Computed values

Crystal, Symmetry, Case, Functional, Remark, Result
Pt2Cu3, "P4/mmm, no. 123", "Fe_Cu (site 2 of 4), Fe doping level: 16.7%", hybrid DFT (HSE06), -, density of electronic states g(E) within roughly 0.4 eV on either side of the Fermi level 0.316 states/eV per atom; spin polarisation in the vicinity of the Fermi level -15.05 %; net spin magnetisation per cell 4.007 Bohr magnetons; largest on-site spin moment 3.563 Bohr magnetons
CaZnIn5, "P4/mmm, no. 123", -, HISS, -, density of electronic states g(E) within roughly 0.4 eV on either side of the Fermi level 0.348 states/eV per atom
Na3Ca3AlP4, "P6_3mc, no. 186", "neutral P_i, 44-atom supercell, elemental reference states", DFT (PBEsol), -, defect formation enthalpy ΔHf 1.19 eV
Li2PdBr6, "P-31m, no. 162", "atomically thin sheet, 4-layer-thick film", rVV10, -, calculated minimum direct band gap 0.970 eV
Hf2Ta2V3C7, "R-3m, no. 166", "Zr_Hf, Zr doping level: 16.7%", TM, -, density of electronic states g(E) within roughly 0.4 eV on either side of the Fermi level 0.421 states/eV per atom
CdAl4As4Se, "R3m, no. 160", -, LAK, -, CBM effective mass 0.36 mₑ
Ta6W5Ru(001) slab, "Immm, no. 71", 6.8-Å-thick slab, DFT (r2SCAN), -, surface energy per unit area 3.38 J/m2
MgZnSe2, "Cmmm, no. 65", -, WC, -, mean atomic volume 26.0 Å³ per atom
Pt6CuSb, P4/mmm, "Co substituting for Pt (next to 4 Cu and 8 Pt), 1 in 24", SOGGA, doubtful: it includes the strain energy of another functional's geometry, substitution energy 0.46 eV
Mg3Zn5S5Se3, "P3m1, no. 156", "neutral Va_Se (site 1 of 3), 64-atom host supercell", DD-r²SCANH, -, calculated largest eigenvalue gap in the neighborhood of the Fermi level 2.906 eV; calculated electronic gap between occupied and empty levels 2.906 eV
Fe2ZnAl, I-4m2, "(100) surface, 5.4 Å film", hybrid DFT (HSE06), -, calculated VBM–CBM gap 0.00 eV
Ti5Ni7, P-3m1, "(10-10) surface, 8.2 Å film", DFT (r2SCAN), -, ⟨dNN⟩ 2.414 Å; distance between the top and bottom atomic planes of the slab 7.053 Å; shortest interatomic distance 2.237 Å
CsRbNa2Se2, "P4mm, no. 99", "Sr_Na, 1 out of 8", PET-OMat-S (machine-learned potential), -, substitution energy -0.08 eV
Ba3Fe2O5Te, "P4/mmm, no. 123", "neutral Va_O (site 1 of 2), 33-atom host supercell", DFT (PBEsol), not the ground state, density of electronic states g(E) within roughly 0.4 eV on either side of the Fermi level 0.432 states/eV per atom; spin polarisation in the vicinity of the Fermi level -48.39 %; net spin magnetisation per cell 22.95 Bohr magnetons; largest on-site spin moment 3.307 Bohr magnetons
Ag6Cu, "R-3, no. 148", -, r²SCAN+SOC, -, density of electronic states g(E) within roughly 0.2 eV on either side of the Fermi level 0.256 states/eV per atom
Mo2Rh5Co, "Amm2, no. 38", "neutral Mo_Rh (site 2 of 3), 32-atom host supercell", HISS, -, net spin magnetisation per cell 8.985 Bohr magnetons; largest on-site spin moment 2.354 Bohr magnetons
Pb4S2SeTe, "Pm, no. 6", "Cl_S (site 1 of 2), 1 out of 8", DFT-LDA, -, calculated electronic gap between occupied and empty levels 0.000 eV; calculated largest eigenvalue gap in the neighborhood of the Fermi level 0.269 eV
La5AuSn2, Pbam, "As substituting for Sn, 1 in 8", DFT (PBEsol), -, density of electronic states g(E) within roughly 0.4 eV on either side of the Fermi level 1.046 states/eV per atom
Ta6Nb, "R-3, no. 148", "neutral Nb_Ta, 35-atom host supercell, Ta-rich regime", hybrid DFT (HSE06), doubtful: it includes the strain energy of another functional's geometry, defect formation enthalpy ΔHf 0.01 eV
Li6CoO4, "P4_2/nmc, no. 137", -, r²SCAN+rVV10, -, largest on-site spin moment 2.467 Bohr magnetons
HfTa5C6, "C2/m, no. 12", "Sn_Ta (site 3 of 3), 1 out of 15", OFR2, doubtful: it includes the strain energy of another functional's geometry, substitution energy 5.35 eV
Mg6Pt5Ag, -, "(001) film, about 14 Å thick ({101} on the underlying tetragonal axes), with In for the outermost Mg", DFT (r2SCAN), -, density of electronic states g(E) within roughly 0.2 eV on either side of the Fermi level 0.281 states/eV per atom
Ru6Ta5MoNi4, Fmm2, -, DFT (PBEsol), -, mean atomic volume 14.1 Å³ per atom
Ti4In3, "P6_3/m, no. 176", -, DFT (PBEsol), -, calculated VBM–CBM gap 0.00 eV